Calculated properties

scalar-relativistic ωB97M-V run on an isolated pair of neutral O and P atoms, lowest electronic state found, relative to the separate atoms (remark: not checked against measurements) finished: pair potential V(r) at r = 0.35 Å = 826.9 eV, pair potential V(r) at r = 0.4 Å = 585.2 eV, pair potential V(r) at r = 0.45 Å = 427.4 eV, pair potential V(r) at r = 0.5 Å = 321.6 eV, pair potential V(r) at r = 0.6 Å = 196.6 eV, pair potential V(r) at r = 0.7 Å = 122.7 eV
HSE06 on r²SCAN geometries run on Si (Fd-3m), interstitial N at the 90° Shockley partial, Burgers vector 1/6⟨112⟩, line along ⟨110⟩, glide plane (111), core structure: glide set, with the double-period reconstruction, one defect per 15.4 Å of line (remark: not checked against measurements) finished: stable q (core site, E_F − E_V = E_g/2) = 0.00 e, lowest-formation-energy charge state in the bulk crystal, E_F at midgap = 0.00 e, charge transition level ε(+1/0) at the dislocation core, relative to the bulk VBM = 0.48 eV, +1/0 charge-state transition energy in the bulk crystal, away from the dislocation, referenced to the bulk valence band edge = 0.52 eV, 0/-1 charge-state transition energy in the bulk crystal, away from the dislocation, referenced to the bulk valence band edge = 0.87 eV
r²SCAN+rVV10 run on a free-standing (001) film of 6 cation layers cut from antipolar orthorhombic (Pbca) Hf0.5Zr0.5O2, indexed on a 10.0 × 5.2 × 5.1 Å cell, Hf and Zr in alternate planes, in-plane lattice relaxed, with areas as cut, bare (remark: not checked against measurements) finished: average nearest-neighbour bond length in cation plane 1 counted inwards from the surface (mean of upper and lower faces) = 2.058 Å, average nearest-neighbour bond length in cation plane 2 counted inwards from the surface (mean of upper and lower faces) = 2.137 Å, average nearest-neighbour bond length in cation plane 3 counted inwards from the surface (mean of upper and lower faces) = 2.139 Å
DFT-r2SCAN run on hexagonal TaN (P-6m2), freestanding (11-20) thin film (t = 0.44 nm), thickness 3 ML, temperature 300 K, current direction [1-100] (remark: not checked against measurements; magnetic here, unlike the bulk, perhaps spuriously) finished: ballistic-limit G/W (chemical potential shift Δμ = -0.2 eV) = 2.83 G₀/nm, ballistic-limit G/W (chemical potential shift Δμ = -0.1 eV) = 2.96 G₀/nm, ballistic-limit G/W (chemical potential shift Δμ = +0.1 eV) = 2.91 G₀/nm, ballistic-limit G/W (chemical potential shift Δμ = +0.2 eV) = 3.48 G₀/nm
r²SCAN+rVV10 run on W(110) with its terrace covered by 0.9 Br per nm², etch step *WBr3 + *Br → WBr4(g) (the W is an adatom, and takes Br from the terrace), A = 1.13 nm² per surface cell (remark: not checked against measurements; the initial surface has a lower form) finished: energy change to the adsorbed product in its lowest-energy binding mode found = 0.28 eV
r²SCAN+rVV10 run on pseudomorphic Ni/Pt(100) (remark: this method missed its lab check on wetting; the program warned about an electronic state) finished: layer-resolved formation energy per atom, ML 2, relative to unstrained bulk metal = 0.16 eV, layer-resolved formation energy per atom, ML 3, relative to unstrained bulk metal = 0.15 eV
PBE0-D3(BJ)//ωB97X-D3(BJ) run on electron-induced dipolar dissociation of gaseous VO(NH2)3 into O⁻ and V(NH2)3⁺ (remark: not checked against measurements) finished: thermodynamic energy threshold E_thr at 0 K = 11.52 eV
ωB97M-V//ωB97X-D3(BJ) run on reaction TeS(g) + e⁻ → Te⁺(g) + S⁻(g) + e⁻ (remark: not checked against measurements) finished: thermodynamic energy threshold E_thr at 0 K = 10.03 eV
ωB97X-D3(BJ) run on gaseous SnHBr⁺, doublet, cation of: bromohydridotin finished: q_Hirshfeld(Sn) = 0.87 e, q_Hirshfeld(H) = 0.04 e, q_Hirshfeld(Br) = 0.09 e, Hirshfeld N_α − N_β for the Sn atom = 0.59, Hirshfeld N_α − N_β for the H atom = 0.22, Hirshfeld N_α − N_β for the Br atom = 0.19
DFT-HSE06 run on monoclinic ZrO2, O self-interstitial, charge -1, spin 1/2, about C1 symmetry, nucleus: Zr with 7 O at 2.06 to 2.29 Å, 3.19 Å from the atom with the most spin (remark: this charge is never the stable one; the isotropic part is numerically unsure by about 3 MHz; the isotropic part lacks core polarization) finished: a_iso(⁹¹Zr) = 6.40 MHz
ωB97M-V//ωB97X-D3(BJ) run on electron-induced dipolar dissociation of gaseous InHI into I⁻ and InH⁺ (remark: not checked against measurements) finished: thermodynamic energy threshold E_thr at 0 K = 6.64 eV
DFT-r2SCAN run on amorphous In-Ga-Zn-O (In:Ga:Zn = 4:2:3), O atom (bonded to 1 In and 3 Zn; 3.87 Å from the defect) at interstitial H (charge +1; as a hydroxyl; nearest metals Zn at 2.4 Å, Zn at 2.5 Å, Zn at 2.6 Å, In at 2.8 Å and In at 3.6 Å) (remark: not checked against measurements; a learned potential made the glass; includes a lasting rearrangement of the glass; without the cell's charged background, about 0.2 eV higher per unit of positive charge; with the core hole its sign may differ) finished: O 1s binding energy shift in the initial-state approximation, relative to the O mean in the pristine film = 0.23 eV, initial-state chemical shift of the O 1s XPS binding energy from the same atom's defect-free value = -0.03 eV
r²SCAN with half a core hole run on InGaZnO4 in the amorphous state, O atom (of a hydroxyl; neighbours Ga at 1.86 Å (which has 4 O), Zn at 2.04 Å (4 O), Zn at 2.48 Å (5 O); H at 0.985 Å; 0.99 Å from the defect) at interstitial H (charge +1; as a hydroxyl; nearest metals Zn at 2.3 Å, Ga at 2.5 Å, Zn at 2.6 Å, Ga at 2.7 Å and Zn at 3.4 Å) (remark: such values missed their lab check; a learned potential made the glass) finished: O K-edge NEXAFS onset shift referenced to the same atom without the defect = 2.20 eV, O K-edge absorption centroid shift relative to the same atom without the defect = 1.24 eV
DFT-HSE06 run on monoclinic HfO2 (P21/c), In on Hf's site next to a vacancy of O, charge +2, spin 1/2, on the O site with 3 Hf at a mean 2.08 Å, about C1 symmetry, nucleus: Hf with 7 O at 2.03 to 2.23 Å, 2.19 Å from the atom with the most spin finished: atomic spin population (Voronoi partitioning) = -0.009 electrons, p-orbital spin population in the atom's PAW sphere = -0.001 electrons, d-projected spin magnetization within the atom's PAW sphere = -0.010 electrons
rev-vdW-DF2//r²SCAN+rVV10 run on adsorbate-free Si(001)-(2×1), reaction Te (adatom) + Si (top layer) → Te (top layer) + Si (adatom) (an adatom's exchange into the top layer), lateral cell area of 2.36 nm² (remark: not checked against measurements; a structure isn't fully relaxed) finished: ΔE‡ = 1.76 eV, reverse reaction barrier = 1.12 eV
rev-vdW-DF2 run on Mo(H2O)N(ads) on β-Mo2N(001) (Mo/N-term.) finished: net atoms-in-molecules (AIM) charge of the adsorbate = -0.38 e, work function shift on adsorption at 1 adsorbate per 1.08 nm² = -0.33 eV, upper end of the adsorbate's harmonic vibrational spectrum = 3585 cm-1
RPBE + defect scattering theory run on cubic Al3Sc (Pm-3m), B incorporated on the Al sublattice (remark: not checked against measurements) finished: dρ_0/dc (c → 0) = 6.92 μΩ cm per at.%
r²SCAN+rVV10 run on wurtzite-structure AlN containing 8.33 at.% magnesium and 8.33 at.% zirconium relative to total cations, fully relaxed, single Al40Mg4Zr4N48 SQS finished: crystal density = 3.508 g/cc, effective polar phonon frequency perpendicular to the c axis = 637 cm-1, effective polar phonon frequency parallel to c = 544 cm-1
HSE06 + Boltzmann transport with a constant relaxation time run on rocksalt YS (Fm-3m), cell and coordinates from the r²SCAN meta-GGA (remark: the same calculation in r2SCAN missed its lab check on Hall coefficients for a constant mean free path) finished: ordinary R_H (295 K, B → 0) = -2.24 ×10⁻¹⁰ m³/C
DFT-PBEsol run on wurtzite AlN alloyed with Gd at 8.33% of the cation sites, (0001) film, -2% epitaxial strain, one Al44Gd4N48 SQS supercell, single-domain state (remark: not checked against measurements) finished: piezoelectric constant e33 = 1.29 C m⁻², piezoelectric constant e31 = -0.74 C m⁻², piezoelectric constant e15 = -0.52 C m⁻², piezoelectric modulus e31,f of a laterally clamped film = -1.18 C m⁻²
HSE06 on r²SCAN geometries run on amorphous In-Ga-Zn-O (In:Ga:Zn = 5:1:3), O atom (bonded to 1 In and 2 Zn; to 2 In and 2 Zn without the defect; 3.71 Å from the defect) at interstitial H (charge +1; as a hydroxyl; nearest metals Zn at 2.3 Å, Zn at 2.6 Å, In at 2.6 Å, In at 2.6 Å and Ga at 2.8 Å) (remark: such values missed their lab check; a learned potential made the glass) finished: nuclear quadrupole coupling constant C_Q of ¹⁷O = -4.06 MHz
DD-PBE0 on HSE06 geometries run on cubic GaP, defect pair of a P-site vacancy and a Ga-site vacancy, charge +2, spin 1, about Cs symmetry, nucleus: Ga with 4 P at 2.35 to 2.37 Å, 2.35 Å from the atom with the most spin (remark: the isotropic part lacks core polarization) finished: A_iso(⁶⁹Ga) = -21.5 MHz, ⁶⁹Ga anisotropic hyperfine parameter b (A∥ = a + 2b) = 1.13 MHz
RPBE on r²SCAN+rVV10 geometries run on Ta adatom on free-standing 1L 1H-WS2 with a V_W + 3V_S defect complex of adjacent sites, cut from the upper face (remark: not checked against measurements; leaving the opening costs more; this method shows no barrier at that structure) finished: activation energy for passing through the sheet from above, starting from the landing site = -0.02 eV
ωB97M(2)//PBE0-D3(BJ) run on gas-phase reaction MoOF4 + H2 → Mo(O)HF3 + HF (remark: not checked against measurements) finished: enthalpy of activation at 298 K (one step, relative to separated reactants) = 165.0 kJ mol⁻¹
r²SCAN ΔSCF on r²SCAN+rVV10 geometries run on bare Ru(0001), surface Ru atom (bonded to 9 Ru, and to C and O of the adsorbate; 0.1 Å above the adsorbate-free surface's top heavy atom) beside intact adsorbed MeCHO, coverage 0.99 per nm² (remark: at best metastable, as a reacted form is lower) finished: Ru 3d5/2 binding energy (referenced to the Fermi level, calibrated to one measured line) = 279.78 eV, Ru 3d5/2 chemical shift referenced to the substrate's own Ru 3d5/2 line = -0.21 eV, Ru 3d5/2 initial-state shift vs. the substrate line = -0.15 eV, Ru 3d5/2 final-state shift vs. the substrate line = -0.06 eV
rev-vdW-DF2 run on NH3 adsorbed on PtSi(011) with Si termination (axes b < a < c), lateral cell area: 1.58 nm² (remark: not checked against measurements) finished: ΔE_ads per adsorbate (mean, 0.6 nm^-2, negative = exothermic) = -1.19 eV, ΔE_ads per adsorbate (mean, 2.5 nm^-2, negative = exothermic) = -0.99 eV, ΔE_ads per adsorbate (mean, 3.8 nm^-2, negative = exothermic) = -0.77 eV, ΔE_ads per adsorbate (mean, 5.1 nm^-2, negative = exothermic) = -0.61 eV
LAK on r²SCAN geometries run on a-In-Ga-O (cation ratio In:Ga = 1:5), O atom (bonded to 1 In and 2 Ga; 2.30 Å from the defect) at an O vacancy (charge 0; the missing O was bonded to 1 In and 3 Ga; nearest metals Ga at 1.3 Å, In at 2.2 Å, Ga at 2.4 Å, Ga at 3.0 Å and In at 3.5 Å) (remark: such values missed their lab check; a learned potential made the glass) finished: nuclear quadrupole coupling constant C_Q of ¹⁷O = 4.49 MHz
DFT-r2SCAN run on Sn substituting for Ni at the Σ5 (310)[001] symmetric tilt grain boundary in CsCl-type NiAl, 1.29 solute atoms per nm² finished: minimum Sn-Ni distance = 2.36 Å, minimum Sn-Al distance = 2.71 Å, extra boundary-normal displacement of the grains compared with the clean boundary (positive = expansion) = 0.12 Å
ωB97X-D3(BJ) run on product complex in the TiCl3 + SiH3Cl abstraction channel of the gas-phase TiCl4 + SiH3 reaction, doublet state finished: S_rel (298 K, 1 bar, separated reactants as zero) = -118.2 J/(mol K), Σq_Hirshfeld (atoms of reactant 1) = -0.23 e, net spin population (α − β) on the first reactant moiety = 0.99
transition-state theory on r²SCAN+rVV10 run on a single Ir adatom on bare CoSi2(111), ending in a Si-Co-Si trilayer (remark: this method missed its lab check on barriers) finished: Γ_hop per path in the easiest direction at 25 °C = 2.1e-28 s⁻¹, Γ_hop per path in the easiest direction at 100 °C = 2.8e-20 s⁻¹, Γ_hop per path in the easiest direction at 250 °C = 5e-11 s⁻¹, Γ_hop per path in the easiest direction at 400 °C = 6.7e-06 s⁻¹
DD-PBE0 run on a-InGaZnO (In:Ga:Zn = 2:1:1) with one O atom replaced by F, O site, d(O–Ga) = 1.86, 1.90 Å and d(O–In) = 2.05 Å in the pristine structure, E_F = E_CBM, chemical potentials from ½F2 and ½O2 (remark: a learned potential made the glass; not checked against measurements; one site in one model) finished: charged-state formation energy (q = +1) = -0.58 eV
DFT-r2SCAN run on tetragonal Al3Zr (I4/mmm), Al-site vacancy, D0₂₃ structure (remark: this method missed its lab check on diffusion in compounds) finished: effective defect formation energy in the stoichiometric compound at 300 °C = 1.56 eV